DFT results

the gas-phase formation of PH2SiHI2 and H2 from SiH2I2 and PH3 by protonolysis was studied in transition-state theory with Eckart tunneling on PW6B95-D3(BJ)//ωB97X-D3(BJ) (remark: the same calculation in ωB97M-V missed its lab check on rates), where its log10 of the high-pressure-limit rate constant (cm³ molecule⁻¹ s⁻¹) at 100 °C equals -42.4, its log10 of the high-pressure-limit rate constant (cm³ molecule⁻¹ s⁻¹) at 200 °C equals -36.6, its log10 of the high-pressure-limit rate constant (cm³ molecule⁻¹ s⁻¹) at 300 °C equals -32.6 and its log10 of the high-pressure-limit rate constant (cm³ molecule⁻¹ s⁻¹) at 400 °C equals -29.7. Within transition-state theory with Eckart tunneling on r2SCAN-D4//ωB97X-D3(BJ), the gas-phase formation of PH2SiBr3 and HBr from SiBr4 and PH3 by protonolysis (remark: the same calculation in ωB97M-V missed its lab check on rates) is found to have a log10 of the high-pressure-limit rate constant (cm³ molecule⁻¹ s⁻¹) at 100 °C of -31.0, a log10 of the high-pressure-limit rate constant (cm³ molecule⁻¹ s⁻¹) at 200 °C of -27.2, a log10 of the high-pressure-limit rate constant (cm³ molecule⁻¹ s⁻¹) at 300 °C of -24.8 and a log10 of the high-pressure-limit rate constant (cm³ molecule⁻¹ s⁻¹) at 400 °C of -23.0.